First-principles data

Y₂CTe in R3m by r2SCAN → computed band gap with spin-orbit coupling 0.00 eV
Ba2ZnSn7 in P-4m2 by r2SCAN → computed band gap with spin-orbit coupling 0.00 eV
BaPtAgBi2 in P4/nmm by r²SCAN+rVV10 → computed band gap with spin-orbit coupling 0.00 eV
SrAcCu₂F₈ in I-4 by r2SCAN → computed band gap with spin-orbit coupling 0.00 eV